DFT results

When BaCsP (space group P4/nmm) is calculated with HSE06, the calculated band gap is 1.75 eV.